crystal  symmetry  case  theory  remark  result  measured
MoRu4TaTi2  P4/mmm  -  PET-OMat-S (machine-learned potential)  -  bulk modulus 221 GPa  -
O6RuSr2Ti  I4/m  -  DFT-HSE06  -  theoretical energy gap 0.0 eV  -
CuH12N2O6Sn  P-1  -  rev-vdW-DF2  doubtful  directional harmonic mean hole mass ⟨1/m_h*⟩⁻¹ 3.191 m_e  -
NbPtSe4  P2/m  -  GFN1-xTB (tight binding)  -  volume 18 Å3/atom  -
SnTi6Zn  P-6m2  (11-20) in-plane biaxial strain of +0.5%  PET-OMAD-S (machine-learned potential)  -  ΔE vs. the undeformed cell 0.475 meV per atom; average of the two in-plane principal stresses (tension taken as positive) 0.893 GPa  -
Ba2O6SnZr  P4/mmm  -2% axial strain in the [001] direction  DFT-PBEsol  -  lattice parameter a 4.194 Å; c-axis lattice parameter 8.113 Å; mass density 6.756 g cm⁻³; average distance from each atom to its closest neighbor 2.227 Å; smallest first-neighbour distance of zirconium 2.047 Å; distance from zirconium to the furthest atom in its first coordination sphere 2.097 Å  -
CaLa2Ti  P-3m1  -  optB88-vdW  -  mean density of states in a window of roughly ±0.2 eV centred on E_F 1.503 states/eV per atom; Fermi velocity averaged over the Fermi surface 2.197 10⁵ m/s  -
Ge4HfN8Si  R3m  -  SCAN  -  theoretical minimum direct energy gap 2.274 eV  -
Ge3Si3Sn2  P3m1  -  MACE-MPA-0 (machine-learned potential)  -  volume 25 Å3/atom  -
SnO  -  sheet, -0.8% biaxial strain in its plane  PBE+D3  -  lowest zone-center optical phonon frequency (negative if imaginary) 88.09 cm^-1  -
CoSb3Sc5  P63/mcm  -  MACE-MPA-0 (machine-learned potential)  -  formation energy from the elements -0.7 eV atom⁻¹  -
C3GeSi3Sn  P3m1  (11-20) in-plane biaxial strain of -1.2%  GFN1-xTB (tight binding)  -  volume 14 Å3/atom  -
CoNi2Pt  R-3m  -  EAM (force field)  -  lowest zone-center optical phonon frequency (negative if imaginary) 65.89 cm^-1  -
rock-salt NaF  Fm-3m  -  PBE0@PBE  -  theoretical minimum direct energy gap 9.020 eV  band gap 11.6 eV (NaCl structure)
Be3CS  P3m1  (0001) in-plane biaxial strain of -2.4%  HSE06@PBE  -  theoretical energy gap 2.1 eV  -
AlGa2N5Sc2  I4mm  -  DFT-PBEsol  -  theoretical minimum direct energy gap 0.299 eV  -
CGeSi2  R3m  -  LAK  -  mean density of states in a window of roughly ±0.2 eV centred on E_F 0.191 states/eV per atom; Fermi velocity averaged over the Fermi surface 6.561 10⁵ m/s  -
Al2AsSb  P-4m2  -  vdW-DF-cx  without LO-TO splitting  highest-frequency Γ mode without LO–TO splitting 358 cm^-1  -
Cr3O6Ti  R3  +1% axial strain in the [1-100] direction  MACE-MPA-0 (machine-learned potential)  -  volume 11 Å3/atom  -
LiNbO3  Cmcm  -  SCAN  -  relative total energy (R3c phase taken as zero) 166.2 meV per atom  -
Ca2PBr  P-6m2  -  DFT (LDA)  doubtful  directional harmonic mean hole mass ⟨1/m_h*⟩⁻¹ 0.830 m_e  -
BaCdSi2  Amm2  -  DFT-PBEsol  without LO-TO splitting  highest-frequency Γ mode without LO–TO splitting 365 cm^-1  -
PtS2Se2W  C2/m  P = 1 GPa  DFT (LDA)  -  mean density of states in a window of roughly ±0.2 eV centred on E_F 0.453 states/eV per atom  -
MoO2Br2 (molybdenum dioxydibromide)  Cc  +4.5% shear deformation between [001] and [010]  DFT-r2SCAN  -  directional harmonic mean hole mass ⟨1/m_h*⟩⁻¹ 1.420 m_e  -
Ca2F8PbSn  P4mm  -  PBE+D3(BJ)  -  theoretical energy gap 3.4 eV  -
Bi3Se4  R-3m  uniaxial ε_[1-100] = +1.6%, ε_⊥ = 0  DFT (LDA)  -  mean density of states in a window of roughly ±0.2 eV centred on E_F 0.392 states/eV per atom; uniaxial tensile stress (negative in compression) 1.123 GPa  -
FSbSe2Sr  P4/nmm  (001) in-plane biaxial strain of +2.4%  PBE+D3(BJ)  -  volume 24 Å3/atom  -
Fe2Si3Sm2Tm  Cmcm  -  DFT-PBE  4f levels left out  theoretical E_CBM − E_VBM over the mesh k-points only (may exceed the true E_g, taken as 0 if below 0.1 eV) 0.00 eV  -
CdS5Zn4  I-4m2  -  rSCAN  -  electron effective mass m* 0.19 m_e  -
Bi6SeTe5  P3m1  (0001) in-plane biaxial strain of -2%  PBE+D3  doubtful: it includes the strain energy of another functional's geometry  ΔE vs. the undeformed cell 11.33 meV per atom  -
AgInNiPd  P3m1  -  optB86b-vdW  -  volume 16 Å3/atom  -
cubic barium metatitanate  -  +5.4% shear deformation between [001] and [110]  DFT-PBE  -  theoretical energy gap 1.6 eV  unstrained BaTiO3 (Pm-3m): band gap 3.41 eV (thermal gap from high-temperature equilibrium conductivity (above 600 C), conductivity minimum vs PO2)